DFT results

porous OSG (SiCOH) with CH3/Si = 2/3 (Si27C18O45H54 cell), reaction Si-O + NH3 → Si-NH2 + H-O of one molecule with one Si-O bond, at one 1.63 Å bond picked as typical, with the attacked Si bonded to 4 O, and the leaving O to 2 Si at an angle of 137° to the bond / transition-state theory on r2SCAN+rVV10 (remark: not checked against measurements; the glass is a bond-switching model; rough, as the saddle's unstable mode wasn't resolved; no tunnelling or back reaction) / common logarithm of the preexponential factor A in s⁻¹ (T = 900 °C, zero-point contribution included) 12.0
InGaZnO4 (space group P2/m), vacancy on the In sublattice (V(In)), with its cations ordered, on the In site with 6 O neighbours at a mean 2.19 Å, net spin 1 μB at charge -2 and 0 μB at charge -3 / r²SCAN (remark: such energies were too low in their lab check) / E_em for electron capture at q = -2 (vertical, if radiative) 0.70 eV / vertical hole photoionization energy of the defect in charge state -2 1.10 eV
amorphous phase of In-Ga-Zn-O with 4:2:3 cation stoichiometry, O atom (bonded to 1 In, 1 Ga and 2 Zn; to 1 Ga and 2 Zn without the defect; 3.51 Å from the defect) at an O vacancy holding two H (charge +2; as one H on metal and a hydroxyl; the missing O was bonded to 3 In; nearest metals In at 2.1 Å, In at 2.5 Å, Zn at 2.8 Å, In at 2.9 Å and Zn at 3.4 Å) / LAK on r2SCAN geometries (remark: such values missed their lab check; a learned potential made the glass) / ¹⁷O quadrupolar coupling constant C_Q -2.85 MHz
clean (110) surface of molybdenum, reaction C2H5O* + H2O → EtOH + OH* at a full inhibitor layer of ethanol (bound by EtOH → C2H5O* + ½ H2; 5.9 per nm²), 1.54 nm² cell / rev-vdW-DF2//r2SCAN+rVV10 (remark: r2SCAN+rVV10 missed its lab check on layers' densities and losses; the reference surface relaxed to a lower form) / adsorbed-product state energy with respect to the isolated reactants -0.55 eV / ΔE_rxn (separated reactants → separated products) 0.22 eV / overall energy change from isolated reactants to isolated products (with annealing of the surface) 0.04 eV / gaseous product desorption energy 0.77 eV
YSn2 (space group Cmcm), r2SCAN structure, axes c < a < b / r2SCAN+SOC + Boltzmann transport with a constant relaxation time (remark: the same calculation in r2SCAN missed its lab check on Hall coefficients for a constant mean free path; the mean Hall coefficient's sign depends on the scattering that is assumed) / ordinary Hall coefficient R_0 at 295 K in a weak field parallel to a (negative for electron-like carriers) -1.05 ×10⁻¹⁰ m³/C / normal Hall coefficient at 295 K (low field along b, negative for n-type conduction) -0.656 ×10⁻¹⁰ m³/C / low-field ordinary Hall coefficient R_H at 295 K for B ∥ c -0.788 ×10⁻¹⁰ m³/C / ordinary Hall effect (OHE) coefficient averaged over orientations at 295 K (weak field, negative for electrons) -0.832 ×10⁻¹⁰ m³/C
clean 2×1-reconstructed Si(001) surface, band of the Si-Si stretch of SiH3 bonded to Si (one mode per cell) at the reacting site after the step Si2H6(g) → Si2H5* + H* (at the two atoms of one dimer (bare Si and bare C)), 2.4 nm² cell / GGA-PBEsol (remark: the product may have lower forms) / harmonic frequency ω 394 cm⁻¹
m-ZrO2, Ge-N pair (Ge(Zr)–N(O)), charge -1, at a 4-fold site of O, C1 symmetry, atom: the defect's N, with 1 Ge, 3 Zr and 3 O as neighbours / r²SCAN / Einstein frequency along the stiffest axis (all other atoms fixed) 668 cm⁻¹ / Einstein wavenumber along the intermediate principal axis (all other atoms fixed) 510 cm⁻¹ / lowest vibrational wavenumber from the single-atom partial Hessian (all other atoms frozen) 416 cm⁻¹
non-crystalline Al2O3 with 7.2 surface OH groups per square nanometer, reaction O-H* + Ru(EtCp)(NC4H4) → O-Ru(EtCp)* + pyrrole (Ru(EtCp)(NC4H4) = (ethylcyclopentadienyl)(pyrrolyl)ruthenium), 1.11 nm² cell, gas at 10 Pa / transition-state theory on rev-vdW-DF2//r2SCAN+rVV10 (remark: this method missed its lab check on sticking probabilities; a lower path may exist; one patch of a glass that a learned potential made; the slab has a lower form) / log10 of the net rate per site in s⁻¹ at 150 °C, for this reaction in the absence of competing ones -7.4 / log10 of the net rate per site in s⁻¹ at 250 °C, for this reaction in the absence of competing ones -3.4 / log10 of the net rate per site in s⁻¹ at 350 °C, for this reaction in the absence of competing ones -1.7 / log10 of the net rate per site in s⁻¹ at 450 °C, for this reaction in the absence of competing ones -1.6
TiN(100) (bare) versus OH-terminated a-SiO2 at 4.1 per nm², initial uptake of MoOCl4 after the inhibitor bis(dimethylamino)dimethylsilane (100 Pa; a full layer wherever it stays), precursor at 10 Pa / transition-state theory on rev-vdW-DF2//r2SCAN+rVV10 (no better than guessing on published processes) (remark: this method missed its lab check on sticking probabilities; first steps on ideal surfaces, not a film's selectivity; one patch of a glass that a learned potential made; the slab has a lower form; this approach missed its lab check on selectivity) / decades of uptake selectivity, TiN(100) over SiO2, at 250 °C 10.2
CH3NC(CH3)O(ads) → CH3C(O)NCH2(ads) + H(ads) on the Ni(111) surface / optB88-vdW//rev-vdW-DF2 (remark: the same calculation in rev-vdW-DF2 missed its lab check) / forward barrier E_a,fwd, referenced to the adsorbed reactant 0.81 eV
gas-phase reaction Al(C2H5)2(hfac) → Al(C2H5)2 + hfac, hfac: hexafluoroacetylacetonate / ωB97M(2)//PBE0-D3(BJ) (remark: not checked against measurements) / ΔH_rxn at 298 K 588.4 kJ/mol
non-crystalline HfO2 with 6.7 surface OH groups per square nanometer, reaction [C6H13S]* + HfCp(NMe2)3 → NMe2* + [C6H13S]Hf(C5H5)(NMe2)2 (HfCp(NMe2)3 = (cyclopentadienyl)tris(dimethylamido)hafnium) at a full inhibitor layer of hexanethiol (bound by HexSH + OH* → C6H13S* + H2O; 4.2 per nm²), 1.19 nm² cell / optB88-vdW//r2SCAN+rVV10 (remark: not checked against measurements; a higher saddle may lie on the way; from a constrained structure, not a true saddle; one patch of a glass that a learned potential made) / ΔE‡ relative to the separated reactants 1.86 eV / barrier height measured from the adsorbed state 2.83 eV
Ni_6 cluster adsorbed on Ag(111), unreacted with the surface / r2SCAN+rVV10 (remark: this method missed its lab check) / energy of the heaped or upright form less the flat-lying form -0.08 eV
aqueous [Ni(C4H4O4)(H2O)5], octahedral, triplet, ligand bound by 1 carboxyl O; ligand, in any protonation state: succinate / B3LYP-D4/C-PCM with no outer waters / Ni-O(carboxy) bond length 2.040 Å / length of the shortest Ni–OH₂ bond 2.089 Å / longest Ni–OH2 bond length 2.109 Å
interstitial H near the interface of Al2O3 on As-terminated In0.5Ga0.5As(001), 1.6 Å into the In0.5Ga0.5As from interface 2, the lower As-terminated (001) face of In0.5Ga0.5As against Al2O3, bonded to 1 As at charge +1, bonded to 1 As at charge -1 / r²SCAN (remark: one site in one model; not converged with the cell's size; the same calculation in HSE06 missed its lab check) / effective electron correlation energy, U_eff, of the defect in charge state 0 -0.03 eV
amorphous In-Ga oxide (In:Ga = 1:1), 13 O atoms (those within 4 Å of the defect) at an O vacancy (charge +2; the missing O was bonded to 1 In and 2 Ga; nearest metals Ga at 1.7 Å, Ga at 1.8 Å, In at 2.1 Å, Ga at 3.0 Å and Ga at 3.2 Å) / r²SCAN (remark: not checked against measurements; a learned potential made the glass; without the cell's charged background, about 0.2 eV higher per unit of positive charge) / average O 1s XPS binding-energy shift (initial-state approximation, referenced to the same atoms without the defect) -0.09 eV
CH3OH/Ru(10-11) adsorption system / rev-vdW-DF2 (remark: this method missed its lab check on binding energies) / adsorption Gibbs free energy ΔG_ads(T, p) at T = 200 °C and p = 10 Pa, harmonic approximation 0.35 eV / adsorption Gibbs free energy ΔG_ads(T, p) at T = 300 °C and p = 10 Pa, harmonic approximation 0.58 eV / adsorption Gibbs free energy ΔG_ads(T, p) at T = 400 °C and p = 10 Pa, harmonic approximation 0.81 eV
hydroxylated α-cristobalite SiO2(101) (single silanols, 4.9 OH/nm²), surface O atom (bonded to Si, and to N of the adsorbate; 0.1 Å below the adsorbate-free surface's top heavy atom) beside reacted NH (turned into NH2 (with H from the slab, on O)), coverage 0.61 per nm² / r2SCAN on r2SCAN+rVV10 geometries (remark: other products may be lower) / initial-state Bader charge of O (no core hole) -1.03 e / final-state partial charge on O from Bader analysis, including the charge of the core hole -0.57 e
amorphous In-Ga-Zn oxide (In:Ga:Zn = 3:1:2), O atom (bonded to 3 In; to 4 In without the defect; 2.84 Å from the defect) at an O vacancy (charge +2; the missing O was bonded to 3 In and 1 Zn; nearest metals In at 2.4 Å, In at 2.5 Å, In at 2.6 Å, Zn at 2.8 Å and In at 3.5 Å) / r²SCAN (remark: not checked against measurements; a learned potential made the glass; without the cell's charged background, about 0.2 eV higher per unit of positive charge; with the core hole its sign may differ) / initial-state O 1s core-level binding energy shift relative to the O average in the defect-free film 0.36 eV / ΔE_B(O 1s, initial state) with respect to the same site in the defect-free cell 0.24 eV
I⁻ formation from gaseous BBrI2 by electron-induced ion-pair dissociation, leaving BBrI⁺ / PBE0-D3(BJ)//ωB97X-D3(BJ) (remark: not checked against measurements) / thermodynamic threshold energy at 0 K 7.42 eV
ionizing collision of an electron with a free WO2 molecule producing WO + O⁺ + 2e / B2GP-PLYP-D3(BJ)//ωB97X-D3(BJ) (remark: not checked against measurements; a ground state's spin is unsure) / thermodynamic threshold energy at 0 K 20.54 eV
corundum-type Ga2O3, Mg-for-Ga substitution (Mg(Ga)), with the pure elements as reservoirs / HSE (remark: not checked against measurements) / energy of defect formation with the Fermi level at the gap centre -0.66 eV / most stable charge state with the Fermi level at midgap -1 e / ΔE_f(q = +1) with the Fermi energy at the VBM -0.04 eV / ΔE_f(q = -1) with the Fermi energy at the VBM 1.66 eV
GaN(0001), with NH2 on three in four of the top Ga atoms and NH3 on the rest, after replacing 5.7 NH2 per nm² by F, reaction NH2(surface) + 1/2 F2(g) → F(surface) + 1/2 N2(g) + H2(g), 1.05 nm² cell / HSE06//r2SCAN+rVV10 (remark: not checked against measurements; the polar slab has an unscreened field) / integral reaction energy at this coverage, averaged from zero coverage -2.87 eV
bare NiAl(110), F atom (bonded to 2 Al of the surface) of reacted WF6 (split into F5W (on Al and Ni) and F (on Al)), coverage 1.08 per nm² / r2SCAN on r2SCAN+rVV10 geometries (remark: other products may be lower) / initial-state Bader charge of F (no core hole) -0.93 e / final-state partial charge on F from Bader analysis, including the charge of the core hole -0.15 e / core-hole-induced increase in the adsorbate's Bader electron count (overestimates CT) 0.33